Calculated properties

With DFT-PBE, we obtain for MoRu11 [R32] (+1% uniaxial deformation along [1-100]) a V/N of 14.0 Å³ per atom.
With DFT-PBE, we obtain for ISe8V2 [I422] (+0.75% uniaxial deformation along [110]) a V/N of 27.3 Å³ per atom.
Calculations on hexagonal Ge2Sb2Te5 [P-3m1] (+3.6% shear strain between [0001] and [1-100]) with HSE06@PBE yield a calculated energy band gap of 0.46 eV. When unstrained Ge2Sb2Te5 (hexagonal, P-3m1) is measured, the optical gap is 0.5 eV.
Calculations on CoRuSi4 [R-3m] (external pressure of 4 GPa) with DFT-PBE yield a V/N of 13.8 Å³ per atom.
Calculations on CdMg2O3 [Cm] with DFT-PBE yield a V/N of 13.7 Å³ per atom.
Calculations on SeSnTe2Zn2 [Cm] with DFT (r2SCAN) yield an electron effective mass m* of 0.45 m_e.
Calculations on ordered Ga0.5In0.5YN2 [P2/m] with DFT (LDA) yield an E_form of -1.31 eV atom⁻¹.
With DFT (LDA), we obtain for 4H-silicon carbide (P63mc starting geometry (form 1)) a crystal density of 3.269 g/cm³, a mean distance to the closest neighbouring atom of 1.875 angstrom, a unit-cell parameter a of 3.063 angstrom, a cell parameter along the c axis of 10.03 angstrom and a minimum pair distance r_min around Si sites of 1.874 angstrom. Experimentally, SiC (P63mc) has a density of 3.21 g/cm³ (mixed 4H and 6H, ceramic, sintered with 1.5 wt% C added, about 0.6 wt% O in powder) and a = 3.081, c = 10.085 Å (4H).